Task: estimate the BLYP result for an Ir3Se2Te4(100) slab (C2/m, no. 12) (t_film = 9.7 Å).
Answer: theoretical E_gap 0.0 eV

Task: estimate the DFT (PBEsol) result for a Pb3S2Br2(001) slab (C2/m, no. 12) (t_film = 7.6 Å).
Answer: theoretical E_gap 1.6 eV

Task: estimate the HSE06 hybrid DFT result for a RhNiP(10-10) slab (P-62m, no. 189) (t_film = 20.4 Å).
Answer: theoretical E_gap 0.0 eV

Task: estimate the HSE06 hybrid DFT result for HfZrTi6Ge4 (Amm2).
Answer: theoretical E_gap 0.0 eV